a single Pb jump along O-Si-O (central Si in the +4 oxidation state) at the SiO2-on-Si(001) interface (model A, site no. 1, Si-O-Si bond angles 118° and 132°) was studied in PET-MAD (a learned potential), where its formation energy relative to the atom in crystalline Si equals 2.94 eV and its energy change in the hop equals -0.147 eV.
Within PET-MAD (a learned potential), a (11-22) ruthenium grain boundary with one atom removed from the small-volume site per 2-fold cell is found to have a segregation energy per defect of 0.17 eV, a boundary energy of 1.35 J/m² and an excess volume of 0.365 Å.